We ran r2SCAN molecular dynamics on the recoil ejection of Br from the surface of pristine Al(111) after an uptake of 1.2 Br atoms nm⁻² (Br recoil perpendicular to and away from the surface, outermost site, 1 Br–Al surface bond, cell area 0.83 nm², 0 K) (remark: not checked against measurements) and found that its outward translational energy of desorbed BrAl (estimated, 3.66 eV recoil) is 0.11 eV, its outward translational energy of desorbed BrAl (estimated, 4.298 eV recoil) is 0.60 eV and its outward translational energy of desorbed BrAl (estimated, 4.597 eV recoil) is 0.55 eV.
When In on Hf's site next to Zr on Hf's site in monoclinic HfO2 (P21/c) (charge 0, spin 1/2, about C1 symmetry, nucleus: O with 2 Hf at 2.07 to 2.11 Å, 1 O at 2.33 Å and 1 In at 2.49 Å, with the most spin) is calculated with HSE06, the isotropic ¹⁷O hyperfine constant A_iso is -48.4 MHz, the A_dip(¹⁷O) (A∥ = A_iso + 2A_dip) is -98.8 MHz, the ¹⁷O CQ is -11.8 MHz, the asymmetry parameter η is 0.32, the spin density integrated over the atom's Voronoi cell is 0.636 electrons and the spin-up minus spin-down s occupation in the atom's PAW sphere is 0.011 electrons.
When Bi at the Σ17 (530)[001] STGB in bcc Mo (A = 0.87 nm² per solute) is calculated with r2SCAN (remark: only its sign was checked against measurements), the ΔW_sep per solute atom (Rice-Wang), as-cleaved solute site, negative for embrittlement is -2.29 eV and the ΔW_sep (solute at its as-cleaved surface site) is -0.42 J m-2.
We ran HSE06 on the vacancy–Al complex (VO–AlGe) in tetragonal germanium dioxide (charge 0, spin 1/2, about C2v symmetry, nucleus: O with 3 Ge at 1.88 to 1.91 Å, 3.28 Å from the atom with the most spin, mean of 4 alike) (remark: this charge is never the stable one) and found that its p-orbital spin population in the atom's PAW sphere is 0.005 electrons.
We ran r2SCAN+rVV10//rev-vdW-DF2 on SiH2Cl2 adsorbed on Si-terminated TaSi2(10-12) precovered with 15.7 F per nm² (1.53 nm² cell) (remark: the same calculation in rev-vdW-DF2 missed its lab check on clean surfaces; the surface itself rearranges; the layer rearranges into a lower form than its reference; it may split as it lands; the search may have missed a lower arrangement of the layer; may include a further rebuilding of the surface) and found that its surface binding energy of the adsorbate, Eb (negative if bound) is -0.38 eV.
We ran r2SCAN+rVV10//rev-vdW-DF2 on H2 adsorbed on Ru/Si-terminated CsCl-type RuSi(110) precovered with 15.4 F per nm² (0.97 nm² cell) (remark: the same calculation in rev-vdW-DF2 missed its lab check on clean surfaces; the surface itself rearranges; the layer rearranges into a lower form than its reference; an adsorbed state may be short-lived; the layer has a lower arrangement that the search missed; the search may have missed a lower arrangement of the layer; may include a further rebuilding of the surface; the layer is metastable) and found that its surface binding energy of the adsorbate, Eb (negative if bound) is 0.31 eV and its adsorption energy difference from the bare surface (positive if weaker) is 0.80 eV.
When cubic ZnS (F-43m) with Br/(Br+S) = 6.25% (1.6×10²¹ cm⁻³) (periodically doped with neutral impurities, r2SCAN cell parameters from before doping, excluding SOC) is calculated with HSE06 on r2SCAN geometries (remark: this method missed its lab check; the Fermi level is uncertain; the sampled k-points may miss some valleys), the εF − εv is 4.473 eV and the increase in the optical absorption threshold energy is 1.266 eV.
When the band of the antisymmetric C-H stretch of CH3 bonded to Si (2 modes per cell) at the reacting site after the step SiH3CH3(g) → SiH2CH3* + H* (at the two atoms of one dimer (bare Si and bare Si)) on clean Si0.5Ge0.5(001)-(2×1) surface (supercell cross-section 2.5 nm²) is calculated with r2SCAN+rVV10 (remark: the product may have lower forms), the average length of the bonds undergoing the stretching vibration is 1.093 Å and the longitudinal Cartesian force constant between the bonded atoms is 30.2 eV/Å².
We ran RPBE on P diffusion along the Σ3 (111)[1-10] symmetric tilt grain boundary in fcc Ir (remark: the same calculation in r2SCAN missed its lab check) and found that its segregation energy relative to the most stable site in bulk Ir (negative = favourable) is -0.18 eV.
We ran r2SCAN+rVV10 on Re_2 supported on β-Si3N4 (10-10) with 4.5 NH2 per nm² and 4.5 NH per nm² (energetically preferred 3D or upright adsorption geometry) (remark: may include a change of the surface itself) and found that its d_min(Re-Re) in the cluster is 2.09 Å, its nearest-neighbor distance to a surface N atom is 2.26 Å, its Bader charge transfer from the cluster to the support (positive when the cluster loses electrons) is -0.04 e, its net spin magnetization of the cluster by Hirshfeld partitioning is 1.9 Bohr magnetons and its adhesion energy relative to the free cluster frozen in its supported geometry (positive = bound) is 2.18 eV.
We ran PBEsol + Kubo-Greenwood on randomly placed interstitial N atoms in Ru2Al3 (I4/mmm) (6.0 per 100 lattice sites, atoms at rest, averaged over directions) (remark: not checked against measurements; over 15% unsure, as the sampled cells differ; the true value may be far higher, owing to localization) and found that its residual electrical resistivity is 313 μΩ·cm and its specific residual resistivity of the defects ρ0/c is 52 μΩ cm per % of sites.
We ran HSE06 (partly with r2SCAN force constants) + T-matrix and Boltzmann transport on Mo substituting for Si (MoSi) in 4H-silicon carbide (P63mc) (4H, Si(k) site, charge state +1, 1 unpaired electron, free-carrier scattering neglected, directionally averaged) (remark: the same calculation in r2SCAN missed its lab check on dopants that give free carriers; the defect's scattering is probably a little low; leaves out scattering by the defect's spin or reorientation; rough, as its electronic state depends on the k-points; the force constants are rough) and found that its defect concentration for a 10% reduction in lattice thermal conductivity at 300 K is 1.2e+18 per cm³ and its defect concentration for a 50% reduction in lattice thermal conductivity at 300 K is 3.5e+19 per cm³.
When the O–N complex (ON–NB) in hexagonal boron nitride (at the measured lattice, charge 0, spin 1/2, about Cs symmetry, nucleus: B with 3 N at 1.44 to 1.45 Å, 3.12 Å from the atom with the most spin, mean of 2 alike) is calculated with PBEsol on HSE06 geometries, the ¹¹B isotropic HFCC is -0.10 MHz, the dipolar hyperfine coupling T of ¹¹B (A∥ = a_iso + 2T) is 0.65 MHz, the ¹¹B nuclear quadrupole coupling eQV_zz/h is 3.45 MHz and the spin density integrated over the atom's Voronoi cell is 0.001 electrons.
When the reaction Si2H6* + I* → SiH3SiH2* + HI* on Si-terminated NbSi2(10-12) precovered with 5.2 I per nm² (1.53 nm² cell) is calculated with RPBE//rev-vdW-DF2 (remark: the layer rearranges into a higher form than its reference, and a lower one may exist; the barrier may be too high, as the path starts above the reactants' lowest state), the activation energy of the reverse reaction from the separately adsorbed products is 3.06 eV.
When the removal of one surface atom as H2O(g) on fluorinated MgO(111) with 13.1 bridging fluorine atoms per nm², after uptake of 4.4 HF per nm² (0.92 nm^2 surface supercell) is calculated with HSE06//r2SCAN+rVV10 (remark: not checked against measurements; a rebuilt layer, which a real surface needn't reach; an upper bound), the ΔE_rem (minimum over sites found, any ligands supplied by the surface) is 2.40 eV.
We ran ωB97M-V/SMD//B3LYP-D4 on TS2 for H3O⁺-promoted hydrolytic cleavage of the Si–O bond of Si(OSiH3)2(OH)–OH, a cluster model of SiO2, in water (3 further explicit waters, etchant at 1 mol/L, associative path; at this point: Si-O breaks) and found that its bond order (Wiberg) of the Si–O linkage to the departing fragment is 0.20, its intrinsic atomic orbital partial charge on the central silicon atom is 1.93 e and its IAO charge on the leaving O is -0.74 e.
We ran HISS on Ti substituting for Ga (TiGa) in beta-gallium oxide (on Ga bonded to 6 O at 2.00 Å on average, magnetization 0 μB per cell at charge +1 and 1 μB per cell at charge 0) (remark: this method missed its lab check) and found that its (+/0) thermodynamic transition level above the valence band edge is 3.74 eV and its (+/0) thermodynamic transition level below the conduction band edge is 1.65 eV.
When the product complex of the gas-phase protolysis Mo(N(CH3)2)4 + (CH3)2NNH2 → Mo(CH3N(CH3)NH)(N(CH3)2)3 + HN(CH3)2 (calculated as a singlet) is calculated with PW6B95-D3(BJ)//ωB97X-D3(BJ) (remark: not checked against measurements), the H(298 K) − ΣH(free reactants, 298 K) is -48.3 kJ/mol.
When the vacancy–La complex (VO–LaAl) in alpha-alumina (R-3c) (charge +1, spin 1/2, about C1 symmetry, nucleus: Al with 5 O at 1.78 to 2.00 Å, 2.94 Å from the atom with the most spin) is calculated with HSE06 (remark: the isotropic part lacks core polarization), the principal ²⁷Al hyperfine coupling of smallest magnitude is 73.0 MHz, the ²⁷Al principal hyperfine constant Aii (middle in magnitude) is 73.2 MHz and the largest-magnitude principal value of the ²⁷Al hyperfine tensor is 105 MHz.
We ran HSE06 + transition-state theory with a kT/h prefactor on a Si dangling bond (backed by two Si and one Ge, a centre of the Pb family) near the interface of SiO2 on strained Si0.5Ge0.5(001), lattice-matched in-plane to Si (0.9 Å into the Si0.5Ge0.5 from interface 1, total charge 0, reaction: Si-F + H2O → Si-OH + HF) (remark: one path at one site in one model; the reactants have a lower arrangement; not checked against measurements) and found that its lg(kf/s⁻¹), ZPE-corrected, at 125 °C is 3.3 and its lg(kf/s⁻¹), ZPE-corrected, at 400 °C is 7.5.
We ran HSE06 on r2SCAN geometries on an O atom (bonded to 2 In and 1 Ga; 3.20 Å from the defect) at interstitial H (charge +1; as a hydroxyl; nearest metals In at 2.5 Å, In at 2.6 Å, In at 2.8 Å, Ga at 2.9 Å and In at 3.0 Å) in amorphous In-Ga mixed oxide with a molar In-to-Ga ratio of 2:1 (remark: such values missed their lab check; a learned potential made the glass; includes a lasting rearrangement of the glass) and found that its ¹⁷O C_Q is 3.67 MHz.
We ran r2SCAN molecular dynamics on one impact of a neutral 25 eV Ar atom on Si(111), with one H on each top Si atom, after 7.8 exchanges per nm² of H for Br (incident along the normal, aimed at a point 0.1 Å from the highest Si atom, on a line that passes 0.10 Å from Br 2.2 Å above the top and 0.10 Å from Si at the top, slab at 0 K, at the moment of the greatest force on the projectile) (remark: one trajectory, not a mean) and found that its total force on the impinging particle is 54.2 eV/Å, its separation between the projectile and its nearest Br neighbour is 1.56 Å, its projectile depth d below the host's uppermost atom (d < 0 above it) is -3.62 Å and its projectile kinetic energy is 1.65 eV.
When an Zr atom inserted into amorphous Ti38B25N37 (geometry-optimized from the largest cavities, site average) is calculated with r2SCAN (remark: not checked against measurements; a learned potential made the glass), the solution energy relative to bulk Zr is -1.26 eV.
When an O atom (bonded to 3 Ga; 3.90 Å from the defect) at interstitial H (charge -1; as a hydroxyl; nearest metals Ga at 2.4 Å, Ga at 2.4 Å, Ga at 2.7 Å, Zn at 2.8 Å and Ga at 3.1 Å) in amorphous Ga-Zn mixed oxide with a molar Ga-to-Zn ratio of 2:1 is calculated with r2SCAN (remark: not checked against measurements; a learned potential made the glass; metals trap two of the electrons; includes a lasting rearrangement of the glass; without the cell's charged background, about 0.2 eV higher per unit of positive charge; with the core hole its sign may differ), the ΔEB(O 1s, initial state) with respect to the pristine-film O average is -0.09 eV and the initial-state oxygen 1s core-electron binding energy minus that of the same atom without the defect is 0.26 eV.
We ran LAK on r2SCAN geometries on an O atom (bonded to 2 In and 1 Ga; 3.33 Å from the defect) at an O vacancy holding one H (charge -1; as H on metal; the missing O was bonded to 1 In and 3 Ga; nearest metals In at 1.5 Å, Ga at 1.7 Å, Ga at 2.1 Å, Ga at 2.7 Å and Ga at 3.0 Å) in amorphous In-Ga mixed oxide with a molar In-to-Ga ratio of 1:1 (remark: such values missed their lab check; a learned potential made the glass; metals trap two of the electrons, and in HSE06 such forms are almost never as stable as charge +1; includes a lasting rearrangement of the glass) and found that its ¹⁷O C_Q is 3.79 MHz.
We ran DD-r2SCAN on S on P's site next to a vacancy of Ga in zinc-blende GaP (F-43m) (in its lowest form at each charge) (remark: the spin is unsure; not checked against measurements) and found that its relaxation volume in charge state 0 is -7.6 Å3, its biaxial strain coefficient of the formation energy, (001) plane, tensile strain positive, charge state q = 0 is 49 meV/%, its rate of change of the formation energy with uniaxial-stress tensile strain along [110], q = 0, lowest value over orientations is -3 meV/% and its strain derivative of the defect formation energy for uniaxial stress along [110] (tensile strain positive), charge state 0, maximum over defect orientations is 52 meV/%.
When the Li–Ag complex (Li_i–Ag_Zn) in wurtzite zinc oxide (charge +1, spin 1/2, about Cs symmetry, nucleus: O with 3 Zn at 1.95 to 1.99 Å and 1 Ag at 2.03 Å, 2.03 Å from the atom with the most spin) is calculated with r2SCAN on HSE06 geometries, the ¹⁷O CQ is -2.32 MHz and the spin density integrated over the atom's Voronoi cell is 0.160 electrons.
We ran RPBE//rev-vdW-DF2 on the elementary step HCHO(ad) → HCO(ad) + H(ad) on acac-modified Ru(0001) (ligand density 2.5 nm⁻²) (1.59 nm² cell, acac: acetylacetonate) (remark: not checked against measurements; an adsorbed state may be short-lived) and found that its reaction energy at infinite separation of the adsorbed species is -0.67 eV.
When Ca/Mo co-substituted Pca2₁ ZrO2 (Ca on 6.25% of cation sites, Mo on 6.25% of cation sites) (zero stress, single Zr28Ca2Mo2O64 SQS, homogeneous polarization switching via Pbcm, O ions crossing the cation planes) is calculated with r2SCAN+rVV10, the mean anion displacement between the two polarization states, relative to the cations is 0.714 Å and the anion effective charge Z_eff averaged over its displacement is -2.00 e.
We ran r2SCAN with a full core hole on an O atom (neighbours Ga at 1.84 Å (which has 4 O), Zn at 1.97 Å (4 O), In at 2.08 Å (6 O)) in a-InGaZnO4 (cooling rate 270 K/ps) (quenched, defect-free, sample ID 6, 1 eV broadening applied, energy calibrant: measured ZnO peak) (remark: such values missed their lab check; a learned potential made the glass) and found that its O K-edge absorption onset at a cross section of 0.25 Mb is 531.77 eV, its centre of gravity of the oxygen K-edge X-ray absorption spectrum over 528–548 eV is 538.95 eV, its O K-edge XAS peak position (1st of 3 peaks) is 533.8 eV, its O K-edge absorption peak energy (2nd of 3 peaks) is 538.1 eV and its O K-edge XANES peak position (peak 3 of 3) is 544.4 eV.
We ran HSE06-D3(BJ)//r2SCAN+rVV10 on the etch step (*Ge)SiH2F + HF(g) + H2O(g) → *GeH + H2O(g) + SiH2F2(g) (HF breaking the last Si-Ge back bond, with H2O as the proton's relay) on Ge(111), with one H on each top Ge atom (1.25 nm² cell) (remark: r2SCAN+rVV10 missed its lab check on barriers) and found that its forward barrier from the adsorbed state is 0.78 eV, its transition-state energy relative to the separated reactants is 0.07 eV and its Ea,rev (from adsorbed products) is 1.48 eV.
We ran r2SCAN-D4/SMD//B3LYP-D4 on cleavage of Si-O in Si(OSiH3)(OH)2-OH by OH⁻ in water, Si(OSiH3)(OH)2-OH being a cluster model of SiO2 (3 additional explicit H₂O, etchant at 1 mol L⁻¹, associative reaction path) (remark: this method missed its lab check; the change with temperature is unreliable) and found that its log10 of the reaction rate per bond in 1/s from the Eyring equation at 80 °C with 1 M etchant is 4.4.